| compound | symmetry | theory | compression modulus [GPa] |
|---|---|---|---|
| Th₇Co₄Ge₃Si₆ | P-6 | DFT (r2SCAN) | 119 |
| TcSi₂₃O₄₇F | P1 | DFT (r2SCAN) | 34 |
| Ta₂V₂C₃ | C2/m | DFT (r2SCAN) | 249 |
| KBa₅Sc₄Sn₄ | P4/mmm | r2SCAN+rVV10 | 19 |
| MgScReN₄ | Pnma | DFT (r2SCAN) | 135 |
| Ta₅Nb₂Te | Pmmm | DFT (r2SCAN) | 190 |
| LuAlO3 | Pnma | DFT (r2SCAN) | 221 |
| YMn₂B₂C | I4/mmm | DFT (r2SCAN) | 125 |
| ordered Ta₀.₅Nb₀.₅Ni₃ | P-6m2 | DFT (r2SCAN) | 239 |
| Cu₃W₂O₈ | P-1 | DFT (r2SCAN) | 90 |
| Li₄Th₂Bi₂Te₃ | R-3m | r2SCAN+D4 | 26 |
| W₅Si₃ | P4/nmm | DFT (r2SCAN) | 274 |
| WSb₁₁As₁₂Te₃₆ | Pm | r2SCAN+rVV10 | 26 |
| ZrNbNi6 | Pmm2 | DFT-PBEsol | 212 |
| Cu₂ZnSiSe₂S₂ | C2 | DFT (r2SCAN) | 80 |
| K₂Zn(N₃)N | Pbam | r2SCAN+rVV10 | 24 |